First-principles data

When a Ga atom (neighbours O at 1.83, 1.84 and 1.85 Å; H at 1.52 Å; nearest metal Ga at 2.97 Å; 1.52 Å from the defect) at an O vacancy holding one H (charge -1; as H on metal; the missing O was bonded to 1 In, 2 Ga and 1 Zn; nearest metals Zn at 1.6 Å, In at 2.0 Å, Ga at 2.3 Å, In at 3.2 Å and Ga at 3.4 Å) in InGaZnO4 in a low-density amorphous state at 5.24 g/cm³ is calculated with HSE06 on r2SCAN geometries (remark: such values missed their lab check; a learned potential made the glass; it may ionize in a larger cell; metals trap two of the electrons, and in HSE06 such forms are almost never as stable as charge +1), the ⁷¹Ga quadrupole coupling constant (C_Q) is -22.1 MHz and the EFG asymmetry parameter η is 0.56.